Calculated properties

CuIn3Se5 in P1, #1, (110) surface plane
functional: r²SCAN
surface energy: 0.44 J/m²